Q: What does r2SCAN+rVV10 give for defect-pyrochlore AgTaO3 (stress-free) (remark: not checked against measurements; the defect-pyrochlore cell's phonons weren't tested)?
A: The E_rel (perovskite reference) is 368.9 meV per formula unit.

Q: What does r2SCAN+rVV10 give for ilmenite-type LaAlO3 (stress-free) (remark: not checked against measurements; the ilmenite-type cell is probably only metastable; the ilmenite-type cell's phonons weren't tested)?
A: The E_rel (perovskite reference) is 1627.4 meV per formula unit.